Formula; Space group; Case; Method; Remark; E_seg at the site nearest the fault plane, negative for binding [eV]; ΔE_seg (most favorable site near the fault, negative = segregation favored) [eV]
AlN; P63mc; Sn on Al's site at the inversion domain boundary of the type IDB* on (10-10), charge +1; PBEsol on r2SCAN geometries; not checked against measurements; 0.137; -0.015